Computed values

HSE06 hybrid DFT run on C at an interstitial site near the interface between (11̄00)-oriented 4H-SiC and its SiO₂ overlayer, depth 2.4 Å in 4H-SiC (interface 1), coordination 1C+2Si for q = +2, 1C+3Si for q = -2 (remark: one site in one model; shallow levels aren't counted; the defect moves or rebonds away from this site; its depth differs with its charge) finished: most stable defect charge state at the valence-band edge of 4H-SiC = 2 e, defect charge state with the Fermi level at the conduction band edge of 4H-SiC = -2 e
HSE06 ΔSCF on r2SCAN+rVV10 geometries run on bare β-Si3N4(10-10), surface Si atom (bonded to 3 N, and to C of the adsorbate; 0.5 Å above the adsorbate-free surface's top heavy atom; one of 2 alike) beside reacted GaMe3 (split into CH3Ga (on N) and 2 × CH3 (on Si)), coverage 0.76 per nm² (remark: its lab check passed, but had no case like this; other products may be lower) finished: EB(Si 2p3/2) (adsorbate-free surface E_vac = 0, calibrated to one experimental line) = 107.53 eV, EB(Si 2p3/2) − EB(substrate Si 2p3/2) = 0.09 eV
HSE06 hybrid DFT run on hexagonal La₂O₃, zinc-on-lanthanum substitution (Zn_La), charge +2, spin 3/2, about C3v symmetry, nucleus: La with 7 O at 2.34 to 2.76 Å, 2.75 Å from the atom with the most spin, mean of 3 alike (remark: a lower, rearranged state exists; the ground state is unsure) finished: Voronoi spin population of the atom = -0.010 electrons, p-orbital spin population in the atom's PAW sphere = -0.002 electrons, d-projected spin magnetization within the atom's PAW sphere = -0.004 electrons, f-electron spin density integrated over the atomic PAW sphere = -0.001 electrons
r2SCAN+rVV10 run on α-quartz SiO₂(101̄0) with 7.6 × 10¹⁴ vicinal silanols cm⁻², etch step (*O)3Si(OH) + H2O(g) → (*O)2Si(OH)2 + *OH (H2O breaking the Si-O back bond), simulation cell of 1.31 nm² finished: outward dipole moment of the cell with the products adsorbed, relative to the unreacted surface = 0.20 e Å
r2SCAN+rVV10 run on ScF₃(100), fivefold site, ligand transfer F* + SiCl(CH3)3 → Cl* + SiF(CH3)3, which hands Cl to a top Sc atom (originally bonded to 5 F), surface area of 1.62 nm² per cell finished: zero-point energy contribution to the activation energy from the adsorbed state = -0.01 eV, ΔZPE‡ (separated reactants → TS) = -0.01 eV, zero-point vibrational energy correction to the adsorption energy before reaction = 0 eV, zero-point vibrational energy correction to the overall reaction energy, separated reactants to separated products = 0.02 eV
LAK on r2SCAN geometries run on Tl-substituted 3C-SiC (F-43m) at a doping level of 3.0×10²¹ atoms/cm³ (6.25% of Si lattice positions), neutral dopants on a regular lattice, r2SCAN cell of the dopant-free crystal, SOC off (remark: not checked against measurements; its carriers are neither clearly free nor bound; the valence band edge is ill-defined) finished: calculated center of gravity of the majority-spin in-gap impurity band relative to the valence-band maximum = 0.11 eV, calculated lower edge of the majority-spin in-gap impurity band relative to the VBM = -0.14 eV, calculated E_top − E_VBM of the majority-spin in-gap impurity band = 0.36 eV, proportion of majority-spin in-gap impurity band states occupied by electrons = 81 %, in-gap IB weight on Tl (majority spin, ↑) = 16 %, contribution of the atoms neighboring Tl to the majority-spin in-gap impurity band = 37 %
harmonic transition-state theory on rev-vdW-DF2 run on reaction IrCp(CO)2* → Ir(CO)2* + (Cp)* on Ir(100) (remark: this method missed its lab check on barriers; an adsorbate's ring lies on the surface, and has nearly left its metal; it probably has a faster way to split) finished: decadic logarithm of the forward rate coefficient in s⁻¹ at 200 °C = 5.5, decadic logarithm of the forward rate coefficient in s⁻¹ at 300 °C = 6.8, decadic logarithm of the forward rate coefficient in s⁻¹ at 400 °C = 7.8
LAK on r2SCAN geometries run on gallium zinc oxide (amorphous, 1 Ga per 2 Zn), Ga atom (bonded to 5 O; 3.16 Å from the defect) at an O vacancy holding one H (charge -1; as H on metal; the missing O was bonded to 1 Ga and 2 Zn; nearest metals Zn at 1.5 Å, Ga at 1.6 Å, Zn at 1.9 Å, Ga at 3.2 Å and Zn at 3.2 Å) (remark: such values missed their lab check; a learned potential made the glass; metals trap two of the electrons, and in HSE06 such forms are almost never as stable as charge +1) finished: ⁷¹Ga quadrupolar coupling constant C_Q = -25.4 MHz
PBEsol on r2SCAN+rVV10 geometries run on zero-bias junction of w-Al₀.₈₆B₀.₁₄N(0001) with Si-terminated NiSi₂(111) on both sides, N = 8 cation planes, ordered alloy, minority cation in zigzag chains, fluorite-type NiSi₂ strained to the film, abrupt monodomain model (remark: the same calculation in r2SCAN+rVV10 missed its lab check; the electrode is strained by up to 5.8%; an electrode reconstructed; includes any change in the interface's bonding) finished: n-type SBH difference between polarization states (away from minus toward the electrode) = -0.61 eV
r2SCAN-D4/SMD//B3LYP-D4 run on process HF + AlCl₂(NH₂)(H₂O) → NH₃ + AlFCl₂(H₂O) in the aqueous phase, solutes in molecular (undissociated) form, 1 M in pure water, implicit solvation only (remark: checked against only a few measurements; the continuum hydrates HF too weakly) finished: reaction free energy at 25 °C = -18.9 kJ/mol
RPBE//r2SCAN+rVV10 run on 4H-SiC(0001)–H (one H per topmost Si) after Br substitution at 12.2 sites per nm², surface area of 0.98 nm² per cell (remark: a rebuilt layer, which a real surface needn't reach; on the hexagonally stacked one of this polytype's two terraces; r2SCAN+rVV10 missed its lab check on level shifts) finished: vacuum-level shift ΔE_vac from the unmodified surface, with the slab-interior potential as reference = -0.06 eV
r2SCAN+rVV10 run on germanium (100) surface in the 2×1 reconstruction with one hydrogen atom at each end of every dimer, etch step (*Ge)2Ge(OH)2 + H2O(g) + NH3(g) → (*Ge)Ge(OH)3 + *GeH + NH3(g) (H2O breaking the Ge-Ge back bond, with NH3 as the proton's relay; once the site has reacted with 1 H2O), simulation cell of 1.28 nm² finished: new Ge-O bond length in the product = 1.79 Å, new Ge-H bond length in the product = 1.54 Å
ωB97X-D3(BJ) run on gaseous Mn(OH)(hfac)⁺, quintet, cation of: (hexafluoroacetylacetonato)(hydroxo)manganese finished: zero-point energy correction = 2.216 eV
HSE06 hybrid DFT run on monoclinic HfO2 (P21/c), Ba on Hf's site next to interstitial F, charge 0, spin 1/2, about C1 symmetry, nucleus: O with 3 Hf at 2.06 to 2.18 Å and 1 Ba at 2.52 Å, 4.79 Å from the atom with the most spin (remark: a lower, rearranged state exists) finished: ¹⁷O principal hyperfine coupling constant (smallest in magnitude) = -2.67 MHz, intermediate-magnitude principal value of the ¹⁷O hyperfine tensor = -2.69 MHz, ¹⁷O principal hyperfine coupling constant (largest in magnitude) = -10.0 MHz, core spin-polarisation contribution to A_iso(¹⁷O) = 1.99 MHz
PBEsol on HSE06 geometries run on SiO₂/Si₃N₄ interface, Si dangling bond (backed by three N) with Al in place of the Si (charge -3; spin moment 1 μB; 2.1 Å into the amorphous Si3N4 from the interface; nearest its centre are Al at 0.0 Å, N at 1.8 Å and N at 1.8 Å) in a stack (remark: atoms' shifts narrowly missed their lab check; one small model of the interface) finished: mean initial-state Si 2p core-electron binding energy shift (ΔCEBE) induced by the defect on 2 atoms lying 3.2 Å from its centre = -1.92 eV, defect-induced Si 2p core-level binding-energy shift without final-state effects, for an individual atom 3.3 Å from the defect centre = -1.67 eV, defect-induced O 1s core-level binding-energy shift without final-state effects, for an individual atom 3.5 Å from the defect centre = -1.35 eV, mean initial-state N 1s core-electron binding energy shift (ΔCEBE) induced by the defect on 2 atoms lying 3.5 Å from its centre = -1.52 eV, mean initial-state N 1s core-electron binding energy shift (ΔCEBE) induced by the defect on 2 atoms lying 3.6 Å from its centre = -1.54 eV
harmonic transition-state theory on r2SCAN+rVV10//rev-vdW-DF2 run on reaction SiH3N(CH3)2* → N(CH3)2* + SiH3* on Si-terminated PtSi(011) (axes b < a < c) precovered with 15.8 Si per nm², in-plane cell area 1.58 nm² (remark: the same calculation in rev-vdW-DF2 missed its lab check on clean surfaces' barriers; the surface itself rearranges; the search may have missed a lower arrangement of the layer; DFT didn't follow the whole path; may be too fast, as any rise to the separated fragments isn't counted) finished: decadic logarithm of the forward rate coefficient in s⁻¹ at 200 °C = 9.7, decadic logarithm of the forward rate coefficient in s⁻¹ at 300 °C = 10.1, decadic logarithm of the forward rate coefficient in s⁻¹ at 400 °C = 10.4, log10 of the reaction probability per gas-surface collision at 300 °C = 0.0
HSE06 hybrid DFT run on single B atom adsorbed on a suspended 2H-MoSe₂ monolayer finished: thermodynamically stable charge state with the Fermi level at mid-gap = 0.00 e, maximum stable defect charge q_max = 1 e, most negative stable charge state = -1 e
optB86b-vdW on r2SCAN geometries run on cubic NbC (Fm3̄m), manganese impurity atoms dissolved, chemical-potential range limited by precipitation of the pure elements or by vacancies forming spontaneously, without other compounds as competing phases (remark: the same calculation in r2SCAN missed its lab check; this route is in doubt) finished: Q (V_Nb mechanism, equilibrium, Nb-rich, from the most stable site) = 7.75 eV, equilibrium activation energy Q for diffusion via C vacancies in the Nb-rich limit, measured from its lowest-energy site = 4.74 eV, equilibrium activation energy Q for diffusion via Nb vacancies in the C-rich limit, measured from its lowest-energy site = 7.63 eV, Q (V_C mechanism, equilibrium, C-rich, from the most stable site) = 5.12 eV
r2SCAN meta-GGA run on amorphous In-Ga-Zn oxide (In:Ga:Zn = 2:1:2), In atom (bonded to 4 O; to 5 O without the defect; 2.30 Å from the defect) at an O vacancy (charge +2; the missing O was bonded to 2 In and 1 Zn; nearest metals In at 2.2 Å, In at 2.3 Å, Zn at 2.5 Å, Zn at 2.9 Å and Ga at 3.5 Å) (remark: not checked against measurements; a learned potential made the glass; without the cell's charged background, about 0.2 eV higher per unit of positive charge; with the core hole its sign may differ) finished: In 1s binding energy shift without final-state effects, relative to the In average in the defect-free film = 0.33 eV, initial-state In 1s core-level shift (CLS) from the same atom's binding energy in the pristine structure = 1.06 eV
HSE06//r2SCAN+rVV10 run on AlN(0001) with F:Al(top) = 3:4, surface area of 1.00 nm² per cell (remark: the polar slab has an unscreened field) finished: Ev of the slab's upper half relative to E_vac = -9.02 eV, LUMO level of the upper half of the slab relative to vacuum = -3.43 eV
PBEsol on r2SCAN geometries run on hexagonal WC (P6̄m2), palladium impurity atoms dissolved, chemical-potential range limited by precipitation of the pure elements or by vacancies forming spontaneously, without other compounds as competing phases (remark: not checked against measurements) finished: activation energy for interstitial diffusion at equilibrium under W-rich conditions, referenced to the most stable site = 9.27 eV, activation energy for interstitial diffusion at equilibrium under C-rich conditions, referenced to the most stable site = 9.76 eV
HSE06 + a hydrogenic model with r2SCAN's band mass run on tetragonal ordered In₀.₅Al₀.₅P (P4̄m2), sodium interstitial (Naᵢ) (remark: a lower state may be missing; this method missed its lab check) finished: (0/+) level relative to the valence band maximum = 2.22 eV, (0/+) level's depth below the conduction band minimum = 0.05 eV
rev-vdW-DF2 run on reaction Zr(N(CH3)2)3(Cp)* → Zr(N(CH3)2)3* + (Cp)* on Al-terminated D023-ZrAl3(110) (remark: this method puts whole depositions too far uphill) finished: reaction energy at infinite separation of the adsorbed species = -0.72 eV
HSE06 hybrid DFT run on InGaZnO4 (P2/m), Sn on Ga's site next to a vacancy of Ga, with its cations ordered, net spin 2 μB at charge 0 and 1 μB at charge -1 (remark: one charge is never the lowest (negative U); the spin is unsure; such energies were too low in their lab check) finished: classical (Franck-Condon) emission energy for radiative electron capture at charge 0 = 0.81 eV, vertical defect-to-conduction-band transition energy, initial charge -1 = 2.74 eV, Eem for hole capture at q = -1 (vertical, if radiative) = 0.28 eV, vertical excitation energy from the VBM to the defect level, initial charge state 0 = 2.21 eV